Calculated properties

[r²SCAN] Cu₂GeMgTe₄ in I4̄2m: density = 5.358 g/cm³, mean distance to the nearest neighbour = 2.611 Å, lattice constant a = 6.167 Å, lattice constant c = 11.97 Å, mean distance from Te to its 4 nearest neighbours = 2.648 Å
[CHGNet 0.3.0 (machine-learned potential)] SiTi in Cmcm: volume = 14.7 Å³/atom
[PET-OMat-S (machine-learned potential)] LiN3 in R-3m: volume = 11.3 Å³/atom
[LDA] CsRb3Sb2F10 in Amm2: formation energy = -2.73 eV/atom